Calculated properties

r2SCAN+rVV10 gives As2O8Te in Cc an E_form of -1.1 eV atom⁻¹.
Meep, on r2SCAN predicts that Mo4N3Re in P3m1 has an ER of the wire-grid polarizer (WGP) at 365 nm of 49.9 dB and an optical transmission through the wire-grid polarizer (WGP) at 365 nm of 59 %.